Computed values

r2SCAN+rVV10 with HSE06 band edges gives a 6H SiC (0001)B/R-3m RbNdO2 (0001) junction (remark: 4f levels left out) a barrier height for holes going from SiC to RbNdO2 of -1.07 eV and a barrier height for electrons going from RbNdO2 to SiC of -2.95 eV.

r2SCAN+rVV10 with HSE06 band edges predicts that a Pnma GeSe (100)/I4/mmm Li2CN2 (101) junction has a barrier height for holes going from GeSe to Li2CN2 of 0.61 eV and a barrier height for electrons going from Li2CN2 to GeSe of -2.97 eV.

r2SCAN+rVV10 with HSE06 band edges predicts that a R-3 MgPSe3 (0001)/P-3m1 SnSe2 (0001) junction has a barrier height for holes going from MgPSe3 to SnSe2 of -0.34 eV and a barrier height for electrons going from SnSe2 to MgPSe3 of 1.39 eV.

r2SCAN+rVV10 with HSE06 band edges gives P63/mmc WSe2(0001) on I4/mmm Tb2O2Te(101) (remark: 4f levels left out) a barrier height for holes going from WSe2 to Tb2O2Te of -0.99 eV and a barrier height for electrons going from Tb2O2Te to WSe2 of -1.33 eV.

r2SCAN+rVV10 with HSE06 band edges gives a P6_3/mmc MoTe2 (0001)/Pm-3m SrZrO3 (100) junction a barrier height for holes going from MoTe2 to SrZrO3 of 1.14 eV and a barrier height for electrons going from SrZrO3 to MoTe2 of -2.50 eV.

r2SCAN+rVV10 with HSE06 band edges gives a R-3m NaN3 (01-12)/P-3m1 La2O3 (01-11) junction a barrier height for holes going from NaN3 to La2O3 of -0.50 eV and a barrier height for electrons going from La2O3 to NaN3 of -0.54 eV.

r2SCAN+rVV10 with HSE06 band edges predicts that P2/c InNbO4(010) on P41212 SiO2(001) has a barrier height for holes going from InNbO4 to SiO2 of 0.24 eV and a barrier height for electrons going from SiO2 to InNbO4 of -2.44 eV.

r2SCAN+rVV10 gives a F-43m InAs (100)/I-42d MgGeAs2 (001) junction (remark: not checked against measurements) a barrier height for holes going from InAs to MgGeAs2 of 0.14 eV and a barrier height for electrons going from MgGeAs2 to InAs of -1.04 eV.